DFT results

1. tetragonal Zn2Ni2Ca in I4/mmm: AM05 formation energy -0.16 eV per atom
2. VIr in Pm-3m: WC formation energy -0.21 eV per atom
3. orthorhombic Al2MgSe4 in Cccm: TPSS (remark: doubtful: it includes the strain energy of another functional's geometry) formation energy -0.94 eV per atom
4. tetragonal ZnAu5Sr in I-4m2: PBEsol formation energy -0.41 eV per atom